compound & symmetry & system & functional & result \\
\hline
Al2AsBi & P3m1, No. 156 & - & GGA-PBE & formation energy -0.12 eV per atom \\
W3MoIr2Cu2 & Pm & +1.5% biaxial strain in the (010) plane & r²SCAN & density of states within about 0.2 eV of the Fermi level 0.696 states/eV per atom; energy relative to the unstrained cell 10.39 meV/atom; mean in-plane stress, positive in tension 7.518 GPa \\
Rb2NiP2 & Cmcm, No. 63 & - & GGA-PBE & formation energy -0.46 eV per atom \\
Ge2SbGaTe5 & P3m1, No. 156 & (0001) biaxial strain, ε = -0.5% & rev-vdW-DF2 & density of states within about 0.2 eV of the Fermi level 0.295 states/eV per atom; energy relative to the unstrained cell 0.386 meV/atom; mean in-plane stress, positive in tension -0.358 GPa \\